First-principles data

TiTa2V2B6 (space group Cmmm, no. 65) was studied in DFT (r2SCAN), where its resistivity times mean free path along worst axis equals 18.8 ×10⁻¹⁶ Ω m².

Cs2RbMgF6 (space group Fm-3m, no. 225) was studied in DFT (r2SCAN), where its nearest neighbours (Mg–F) equals 1.97 Å, its nearest neighbours (Rb–F) equals 2.67 Å and its nearest neighbours (Cs–F) equals 3.30 Å.